Computed values

Task: estimate the DFT (PBEsol) result for V<sub>Sb</sub><sup>0</sup> (5-fold site) in calcium rhodium indium antimonide Ca<sub>2</sub>Rh<sub>4</sub>InSb<sub>3</sub> (P-4m2) (30-site supercell, all Δμ = 0 relative to the elemental phases).
Answer: E<sub>f</sub> 3.71 eV

Task: estimate the DFT-LDA result for a neutral Al vacancy (site 2 of 3) in GaAl7As4Sb4 (R3) (32-atom cell, from the pure elements) (remark: doubtful: it includes the strain energy of another functional's geometry).
Answer: E<sub>f</sub> 2.09 eV

Task: estimate the OFR2 result for V<sub>Au</sub><sup>0</sup> (next to 4 Au and 8 Pd) in Pd<sub>4</sub>Au<sub>3</sub>Al intermetallic (I4/mmm) (32-site supercell, all Δμ = 0 relative to the elemental phases) (remark: doubtful: it includes the strain energy of another functional's geometry).
Answer: E<sub>f</sub> 1.53 eV

Q: What does SevenNet-l3i5 (machine-learned potential) give for V<sub>Pt</sub><sup>0</sup> in iridium platinum germanide Ir<sub>3</sub>PtGe<sub>4</sub> (Pm) (32-site supercell, all Δμ = 0 relative to the elemental phases)?
A: The E<sub>f</sub> is 0.96 eV.

Q: What does PET-MAD-S 1.6 (machine-learned potential) give for V<sub>Cu</sub><sup>0</sup> in yttrium iridium copper phosphide Y<sub>2</sub>Ir<sub>4</sub>CuP<sub>3</sub> (P-4m2) (40-site supercell, all Δμ = 0 relative to the elemental phases)?
A: The E<sub>f</sub> is -0.47 eV.

Q: What does BEEF-vdW give for V<sub>S</sub><sup>0</sup> (3-fold site) in rhodium sulfide Rh<sub>3</sub>S<sub>8</sub> (R-3) (supercell size: 33 atoms, chemical potential limit: Rh-rich) (remark: doubtful: it includes the strain energy of another functional's geometry)?
A: The E<sub>f</sub> is 0.84 eV.

Task: estimate the HSE06 hybrid DFT result for V<sub>La</sub><sup>0</sup> in lanthanum aluminum silicide LaAl<sub>2</sub>Si<sub>2</sub> (I4/mmm) (45-site supercell, all Δμ = 0 relative to the elemental phases) (remark: doubtful: it includes the strain energy of another functional's geometry).
Answer: E<sub>f</sub> 2.81 eV

Q: What does DFT (PBEsol) give for Rh<sub>Hf</sub><sup>0</sup> in HfIrRh<sub>2</sub> intermetallic (P4/mmm) (32-site supercell, all Δμ = 0 relative to the elemental phases)?
A: The E<sub>f</sub> is 3.39 eV.

Task: estimate the r2SCAN meta-GGA result for Li<sub>i</sub><sup>0</sup> in titanium tin platinum selenide TiSn<sub>2</sub>Pt<sub>2</sub>Se<sub>10</sub> (P3m1) (45-site supercell, all Δμ = 0 relative to the elemental phases) (remark: doubtful: it includes the strain energy of another functional's geometry).
Answer: E<sub>f</sub> -1.53 eV

Task: estimate the HSE06 hybrid DFT result for a neutral O interstitial in BaMnS2O8 (P321) (36-atom cell, from the pure elements) (remark: doubtful: it includes the strain energy of another functional's geometry).
Answer: E<sub>f</sub> 2.31 eV

Q: What does DFT-LDA give for V<sub>Mo</sub><sup>0</sup> in Chevrel-phase NaMo<sub>6</sub>Se<sub>8</sub> (30-site supercell, all Δμ = 0 relative to the elemental phases) (remark: doubtful: it includes the strain energy of another functional's geometry)?
A: The E<sub>f</sub> is 2.61 eV.

Task: estimate the SevenNet-0 (machine-learned potential) result for N<sub>i</sub><sup>0</sup> in Au<sub>2</sub>AgZn intermetallic (P4/mmm) (32-site supercell, all Δμ = 0 relative to the elemental phases).
Answer: E<sub>f</sub> 2.25 eV

Q: What does r2SCAN meta-GGA give for a neutral Hg-on-Cd antisite (site 3 of 3) in Cd3HgSe2Te2 (Pm) (32-atom cell, from the pure elements)?
A: The E<sub>f</sub> is 0.82 eV.

Q: What does HSE06 hybrid DFT give for a neutral Au vacancy (site 5 of 5) in La2Au7Al3 (P2/m) (24-atom cell, from the pure elements) (remark: doubtful: it includes the strain energy of another functional's geometry)?
A: The E<sub>f</sub> is 1.22 eV.

Task: estimate the DFT (PBEsol) result for V<sub>Zn</sub><sup>0</sup> (site 1 of 2) in SrAg<sub>6</sub>Zn<sub>6</sub> intermetallic (C2/m) (26-site supercell, all Δμ = 0 relative to the elemental phases).
Answer: E<sub>f</sub> 0.93 eV

Q: What does GAM give for a neutral Ba vacancy in BaRuCoO5 (C2/c) (32-atom cell, from the pure elements) (remark: doubtful: it includes the strain energy of another functional's geometry)?
A: The E<sub>f</sub> is 5.84 eV.

Q: What does r2SCAN meta-GGA give for V<sub>Te</sub><sup>0</sup> (site 1 of 3) in Cd<sub>2</sub>SeTe (Pmm2) (24-site supercell, all Δμ = 0 relative to the elemental phases)?
A: The E<sub>f</sub> is 2.79 eV.

Task: estimate the r2SCAN meta-GGA result for Si<sub>Fe</sub><sup>0</sup> in manganese iron silicide Mn<sub>3</sub>Fe<sub>8</sub>Si<sub>5</sub> (Pm-3m) (32-site supercell, all Δμ = 0 relative to the elemental phases) (remark: doubtful).
Answer: E<sub>f</sub> 1.15 eV

Task: estimate the HSE06 hybrid DFT result for V<sub>Sb</sub><sup>0</sup> (next to 1 Ga and 3 In) in indium gallium aluminum antimonide In<sub>4</sub>GaAl<sub>3</sub>Sb<sub>8</sub> (R3m) (32-site supercell, all Δμ = 0 relative to the elemental phases) (remark: doubtful: it includes the strain energy of another functional's geometry).
Answer: E<sub>f</sub> 2.61 eV

Q: What does DFT (PBEsol) give for V<sub>O</sub><sup>0</sup> (site 1 of 3) in strontium iridium zinc oxide SrIrZnO<sub>5</sub> (C2/c) (32-site supercell, all Δμ = 0 relative to the elemental phases) (remark: doubtful)?
A: The E<sub>f</sub> is 2.41 eV.

Q: What does DFT (PBEsol) give for a neutral Al vacancy (site 1 of 3) in YGaAl6N8 (P-42m) (32-atom cell, from the pure elements) (remark: doubtful: the cell, or its vacuum, may be too small for this result)?
A: The E<sub>f</sub> is 7.42 eV.

Task: estimate the HSE06 hybrid DFT result for V<sub>Ni</sub><sup>0</sup> in Sc<sub>4</sub>Pd<sub>2</sub>NiZn intermetallic (R-3m) (32-site supercell, all Δμ = 0 relative to the elemental phases) (remark: doubtful: it includes the strain energy of another functional's geometry).
Answer: E<sub>f</sub> 1.29 eV

Task: estimate the r²SCAN+rVV10 result for In<sub>i</sub><sup>0</sup> in indium gallium arsenide InGa<sub>3</sub>As<sub>4</sub> (Pm) (32-site supercell, all Δμ = 0 relative to the elemental phases) (remark: doubtful: a label or description may not fit the structure that was computed).
Answer: E<sub>f</sub> 2.87 eV

Q: What does r2SCAN meta-GGA give for Sn<sub>i</sub><sup>0</sup> in SnGe<sub>2</sub>SiSe<sub>8</sub> (P-4) (48-site supercell, all Δμ = 0 relative to the elemental phases)?
A: The E<sub>f</sub> is 0.89 eV.

Task: estimate the MS0 result for V<sub>Ca</sub><sup>0</sup> (next to 4 Ca and 12 Pd) in Ca<sub>3</sub>MgPd<sub>8</sub> intermetallic (P1) (36-site supercell, all Δμ = 0 relative to the elemental phases) (remark: doubtful: it includes the strain energy of another functional's geometry).
Answer: E<sub>f</sub> 2.40 eV

Task: estimate the r2SCAN meta-GGA result for V<sub>Mo</sub><sup>0</sup> in TiMoS<sub>2</sub>Se<sub>2</sub> (P3m1) (24-site supercell, all Δμ = 0 relative to the elemental phases) (remark: doubtful: it includes the strain energy of another functional's geometry).
Answer: E<sub>f</sub> 5.49 eV

Q: What does r2SCAN meta-GGA give for V<sub>Au</sub><sup>0</sup> in NbMnAu<sub>2</sub> intermetallic (P4/mmm) (32-site supercell, all Δμ = 0 relative to the elemental phases) (remark: doubtful: it includes the strain energy of another functional's geometry)?
A: The E<sub>f</sub> is 1.37 eV.

Q: What does r²SCAN+SOC give for F<sub>i</sub><sup>0</sup> in cesium magnesium cadmium arsenide CsMg<sub>3</sub>CdAs<sub>3</sub> (Pmm2) (32-site supercell, all Δμ = 0 relative to the elemental phases) (remark: doubtful: it includes the strain energy of another functional's geometry)?
A: The E<sub>f</sub> is -3.27 eV.

Q: What does DFT (PBEsol) give for V<sub>Ni</sub><sup>0</sup> (site 2 of 3) in Fe<sub>2</sub>CoNi<sub>5</sub> intermetallic (Pbam) (32-site supercell, all Δμ = 0 relative to the elemental phases)?
A: The E<sub>f</sub> is 2.07 eV.

Task: estimate the PET-OMAD-S (machine-learned potential) result for V<sub>Se</sub><sup>0</sup> (site 3 of 3) in calcium magnesium selenide Ca<sub>4</sub>MgSe<sub>5</sub> (R-3m) (40-site supercell, all Δμ = 0 relative to the elemental phases).
Answer: E<sub>f</sub> 4.24 eV

Task: estimate the r²SCAN+rVV10 result for V<sub>Mo</sub><sup>0</sup> (site 1 of 4) in Mo<sub>4</sub>SSe<sub>2</sub>Te<sub>5</sub> (Cm) (24-site supercell, all Δμ = 0 relative to the elemental phases).
Answer: E<sub>f</sub> 3.38 eV

Task: estimate the DFT (PBEsol) result for Sb<sub>i</sub><sup>0</sup> in Sr<sub>2</sub>Sb<sub>2</sub>O<sub>2</sub>S<sub>3</sub> (C2/m) (27-site supercell, all Δμ = 0 relative to the elemental phases).
Answer: E<sub>f</sub> 3.31 eV